Simulation summary

Q: What does r²SCAN+rVV10 with HSE06 band edges give for the V_{Mg} defect in ordered Mg0.5Zn0.5Te (space group I-42d, No. 122) (growth conditions giving the lowest defect formation energy) (remark: further charges may be stable)?
A: The formation energy ΔEf with the Fermi level at the center of the bandgap is 0.82 eV.

Q: What does r²SCAN+rVV10 with HSE06 band edges give for the Co_{Mg} defect in ordered Mg0.5Zn0.5Se (space group Pmn21, No. 31) (growth conditions giving the lowest defect formation energy)?
A: The formation energy ΔEf with the Fermi level at the center of the bandgap is 0.14 eV.

Q: What does r²SCAN with HSE06 band edges give for the Tb_{Mg} defect in wurtzite-derived MgGeN2 (growth conditions giving the lowest defect formation energy)?
A: The formation energy ΔEf with the Fermi level at the center of the bandgap is 1.25 eV.

Task: estimate the r²SCAN+rVV10 with HSE06 band edges result for Zn on Be's site in Zn3BeTe4 (space group P-43m) (in the growth that favours it most).
Answer: formation energy ΔEf with the Fermi level at the center of the bandgap -0.08 eV

Task: estimate the r²SCAN+rVV10 with HSE06 band edges result for the V_{S} defect in BaAg2SnSeS3 (space group P1, No. 1) (at (0.56, 0.65, 0.48) on Wyckoff site 1a, growth optimized to form this defect) (remark: further charges may be stable).
Answer: formation energy ΔEf with the Fermi level at the center of the bandgap 1.00 eV

Q: What does r²SCAN with HSE06 band edges give for the P_{Se} defect in BaB2Se6 (space group Cmce, No. 64) (Wyckoff site 16g, x = 0.21, y = 0.19, z = 0.59, growth conditions minimizing the defect's E_form)?
A: The formation energy ΔEf with the Fermi level at the center of the bandgap is 1.65 eV.

Task: estimate the r²SCAN+rVV10 with HSE06 band edges result for interstitial H in Ga7Se10 (space group R32) (in the growth that favours it most).
Answer: formation energy ΔEf with the Fermi level at the center of the bandgap 1.37 eV

Task: estimate the r²SCAN with HSE06 band edges result for the V_{Rh} defect in Sr2RhTaO6 (space group I4/m, No. 87) (growth conditions giving the lowest defect formation energy) (remark: further charges may be stable).
Answer: formation energy ΔEf with the Fermi level at the center of the bandgap 0.77 eV

Task: estimate the r²SCAN+rVV10 with HSE06 band edges result for the N_{S} defect in Mg4TeSe2S (space group P-4m2, No. 115) (growth conditions giving the lowest defect formation energy) (remark: further charges may be stable).
Answer: formation energy ΔEf with the Fermi level at the center of the bandgap 1.08 eV

Task: estimate the r²SCAN+rVV10 with HSE06 band edges result for the Se_{As} defect in orpiment (As2S3) (space group P21/c, No. 14) (Wyckoff position 4e (0.1, 0.31, 0.23), at the chemical potential limit most favorable to the defect).
Answer: formation energy ΔEf with the Fermi level at the center of the bandgap 1.10 eV

Task: estimate the r²SCAN+rVV10 with HSE06 band edges result for the In_{Cd} defect in ordered CdTe0.75S0.25 (space group Pmn21, No. 31) (at (0, 0.83, 0.46) on Wyckoff site 2a, growth optimized to form this defect).
Answer: formation energy ΔEf with the Fermi level at the center of the bandgap -0.11 eV

Task: estimate the r²SCAN with HSE06 band edges result for the As_{Si} defect in larnite (Ca2SiO4) (growth conditions giving the lowest defect formation energy).
Answer: formation energy ΔEf with the Fermi level at the center of the bandgap 0.82 eV